At the PBEsol level, a substitutional Ru impurity at the Fe site (Ru_Fe) (next to 6 Fe, 5 Mn and 3 Ni) in rhombohedral Mn₃Fe₃Ni intermetallic (R3m) (1 in 12) (remark: doubtful) shows an a-axis lattice constant of 3.972 angstrom, a lattice parameter c of 16.99 angstrom, a mean distance between the dopant and its 14 nearest neighbours of 2.615 angstrom and a change in cell volume per atom of 1.356 %.
According to PBEsol, Cu2NiO3 (Pmmn) (remark: not the ground state) has an a-axis lattice constant of 3.947 angstrom, a unit cell dimension b of 9.347 angstrom, a lattice parameter c of 3.139 angstrom, a ρ_calc of 6.704 g/cc, a mean distance to the closest neighbouring atom of 1.929 angstrom and a smallest interatomic separation of 1.893 angstrom.
At the r²SCAN level, Mn substituting for Sn (next to 3 Ge and 1 Sn) in Sn2Ge3 (Cm) (1 in 12) shows an a-axis lattice constant of 7.361 angstrom, a unit cell dimension b of 21.36 angstrom, a lattice parameter c of 4.197 angstrom, a mean distance between the dopant and its 4 nearest neighbours of 2.534 angstrom and a change in cell volume per atom of -1.476 %.
At the r²SCAN level, a substitutional Ag impurity at the Cu site (Ag_Cu) in monoclinic ordered CuGaS₀.₅Te₁.₅ (C2) (1 in 8) shows an a-axis lattice constant of 12.97 angstrom, a unit cell dimension b of 5.910 angstrom, a lattice parameter c of 5.882 angstrom, a mean distance between the dopant and its 4 nearest neighbours of 2.678 angstrom and a change in cell volume per atom of 1.579 %.